Formula & Symmetry & Theory & Formation energy [eV/atom] \\
\hline
PdPt$_2$PTe & P2$_1$/m & r2SCAN & -0.3 \\
BaKBiTe$_3$ & P2$_1$/m & PET-MAD-S 1.6 (machine-learned potential) & -1.2 \\
Sc$_4$ZrAu & P4/mmm & HSE06 & -0.2 \\
V$_2$Al & Cmcm & PET-OMat-S (machine-learned potential) & -0.2 \\